Calculated properties

Calculations on the reaction hexyne → C6H10(CH3)* (in which the surface's Si-C bond parts, with what it took from the surface in brackets; hexyne = 3-hexyne) on methylated amorphous SiO2 with 2.8 Si-CH3/nm² and 1.4 OH/nm² (model of SiOCH) (1.45 nm² surface unit cell, gas-phase pressure of 10 Pa) with transition-state theory on ωB97M-V//r²SCAN+rVV10 (remark: r2SCAN+rVV10 missed its lab check on sticking probabilities; one patch of a glass that a learned potential made; the slab may have a lower form; with estimated vibrations) yield a log10 of the net rate per site in s⁻¹, ignoring competing reactions (150 °C) of -36.2, a log10 of the net rate per site in s⁻¹, ignoring competing reactions (250 °C) of -29.5, a log10 of the net rate per site in s⁻¹, ignoring competing reactions (350 °C) of -24.9 and a log10 of the net rate per site in s⁻¹, ignoring competing reactions (450 °C) of -21.5.